First-principles data

a-In–Ga–Zn–O with cation ratio In:Ga:Zn = 1:4:1, O atom (bonded to 2 Ga and 1 Zn at 1.85 to 1.94 Å), quenched structure 8, no defects / HSE06 on r²SCAN geometries (remark: such values missed their lab check; a learned potential made the glass) / ¹⁷O quadrupolar coupling constant C_Q: 4.72 MHz